Calculated properties

(11-20)-oriented BaMnO6Pt surface (P312), d_slab = 5.1 Å by r²SCAN+rVV10 -> theoretical band-gap energy 0.62 eV
B4OsPu (Cmmm) by HISS (remark: not the ground state) -> theoretical band-gap energy 0.00 eV
In2GaTeSe2, neutral Ga vacancy (next to 1 In, 2 Se and 1 Te) in a sheet, 36-atom cell by HSE06 -> theoretical maximum bandgap in the neighbourhood of the Fermi energy 1.798 eV, highest spin moment of any atom 0.144 Bohr magnetons
RbO2 (C2/c), (010) surface, 6.8 Å film by r²SCAN+D3(BJ) -> work function φ 3.63 eV
O6Ti2W (C222), Sc substitutional on W, on 1 of 4 sublattice sites by HSE06 -> density of electronic states g(E) within roughly 0.4 eV on either side of the Fermi level 0.078 states/eV per atom, near-EF spin polarization 92.19 %, net spin magnetic moment per cell 5 Bohr magnetons, highest spin moment of any atom 0.595 Bohr magnetons
(100)-oriented zircon-type lutetium orthovanadate surface, d_slab = 7.0 Å by HSE06 -> E_vac − E_CBM 3.69 eV
Bi3Mg4 (I-43d), neutral vacant Mg site, calculated in a cell of 28 atoms by PBEsol -> density of electronic states g(E) within roughly 0.4 eV on either side of the Fermi level 0.564 states/eV per atom
Ag2K10O4PdPt (I4/mmm) by r2SCAN -> energy of mixing ΔE_mix (reference states: K5PtAgO2 and K5PdAgO2, both in space group P4/mmm) 0.076 meV per atom